PET-OMAD-S (machine-learned potential) predicts that BaZnIn (C2/m) has a frequency of the lowest Γ-point optical mode (negative values denote imaginary frequencies) of 57.35 cm-1.

PBEsol gives Hf2TiSiO8 (Cmm2) (-1% biaxial strain in the (001) plane) a frequency of the lowest Γ-point optical mode (negative values denote imaginary frequencies) of 13.48 cm-1, an ε∞ (isotropic average) of 5.256 and a mean long-wavelength refractive index of 2.293.

MACE-MPA-0 (machine-learned potential) gives Cu4Zn2SiGeO4Te4 (Amm2, orthorhombic) (remark: doubtful: it relaxed to a cell whose proportions differ from the given one's by over 8%) a frequency of the lowest Γ-point optical mode (negative values denote imaginary frequencies) of -27.43 cm-1.

SevenNet-0 (machine-learned potential) gives the nickel zinc arsenide Ni9ZnAs2 (P4/mmm, tetragonal) a frequency of the lowest Γ-point optical mode (negative values denote imaginary frequencies) of 52.34 cm-1.

PET-OMat-S (machine-learned potential) gives Sr2Zn2GeSn (P-6m2, hexagonal) a frequency of the lowest Γ-point optical mode (negative values denote imaginary frequencies) of 38.79 cm-1.

PBEsol predicts that the nickel germanide Ni4Ge (P-1, triclinic) has a frequency of the lowest Γ-point optical mode (negative values denote imaginary frequencies) of 115.6 cm-1.

SOGGA gives Cd5ZnSe4Te2 (P3m1, trigonal) a frequency of the lowest Γ-point optical mode (negative values denote imaginary frequencies) of 15.57 cm-1.

MACE-MPA-0 (machine-learned potential) predicts that the tantalum titanium carbide TaTi2C2 (P6_3/mmc, hexagonal) has a frequency of the lowest Γ-point optical mode (negative values denote imaginary frequencies) of -54.22 cm-1.

CHGNet 0.3.0 (machine-learned potential) gives the iron aluminum oxide FeAlO4 (I4_1md, tetragonal) a frequency of the lowest Γ-point optical mode (negative values denote imaginary frequencies) of 118.1 cm-1.

HSE06 gives the Pt-Ni-Cu-Ga compound Pt4NiCuGa2 (P4/mmm, tetragonal) a frequency of the lowest Γ-point optical mode (negative values denote imaginary frequencies) of -28.79 cm-1.

SevenNet-0 (machine-learned potential) gives EuMg2AgSi (I4mm) a frequency of the lowest Γ-point optical mode (negative values denote imaginary frequencies) of 75.39 cm-1.

r2SCAN predicts that the Ni-In-Bi compound Ni2InBi (P4mm, tetragonal) has a frequency of the lowest Γ-point optical mode (negative values denote imaginary frequencies) of 56.47 cm-1.

HSE06 predicts that In2AlAs3 (I4/mmm) has a frequency of the lowest Γ-point optical mode (negative values denote imaginary frequencies) of -72.51 cm-1.

r2SCAN predicts that Rb2LiScH6 (Fm-3m) has a frequency of the lowest Γ-point optical mode (negative values denote imaginary frequencies) of 93.09 cm-1.

r2SCAN+D3(BJ) predicts that C22H12N2O2S (P-1) (at 1.5 GPa) has a frequency of the lowest Γ-point optical mode (negative values denote imaginary frequencies) of 45.57 cm-1.

r2SCAN+D3(BJ) predicts that C4H8I4Sn (P-421c) has a frequency of the lowest Γ-point optical mode (negative values denote imaginary frequencies) of 16.19 cm-1.

EAM (force field) gives the Ag-Al compound Ag5Al4 (Immm, orthorhombic) a frequency of the lowest Γ-point optical mode (negative values denote imaginary frequencies) of 88.20 cm-1.

PBEsol predicts that the cadmium titanium tungsten oxide CdTiWO6 (P-31c, trigonal) has a frequency of the lowest Γ-point optical mode (negative values denote imaginary frequencies) of -82.41 cm-1.

rVV10 gives IrGeTe4 (P2/m, monoclinic) a frequency of the lowest Γ-point optical mode (negative values denote imaginary frequencies) of 73.69 cm-1.

SevenNet-0 (machine-learned potential) gives Na2SiSe3 (Cmc2_1, orthorhombic) a frequency of the lowest Γ-point optical mode (negative values denote imaginary frequencies) of 42.38 cm-1.

EAM (force field) predicts that Co2Pt6Ni (Fmmm) has a frequency of the lowest Γ-point optical mode (negative values denote imaginary frequencies) of 84.84 cm-1.

PBEsol predicts that Y5N3O3 (Pmm2, orthorhombic) has a frequency of the lowest Γ-point optical mode (negative values denote imaginary frequencies) of 31.63 cm-1.

PBEsol gives PbSn4O9 (C2) a frequency of the lowest Γ-point optical mode (negative values denote imaginary frequencies) of 25.04 cm-1, an ε∞ (isotropic average) of 4.466 and a mean long-wavelength refractive index of 2.113.

PBEsol gives the Nb-Cu compound NbCu (P4/nmm, tetragonal) a frequency of the lowest Γ-point optical mode (negative values denote imaginary frequencies) of 114.0 cm-1.